First-principles data

r²SCAN+rVV10 run on Hg₂NBr (bromide of Millon's base) in P6₃/mmc, #194 finished: in-plane (ab) electron effective mass = 0.31 m_e, electron mass parallel to the c-axis = 0.27 m_e
DFT (r2SCAN) run on Ba3CaPt2O9 in P-3m1 finished: Pt atomic magnetic moment μ(Pt) = 0.33 μB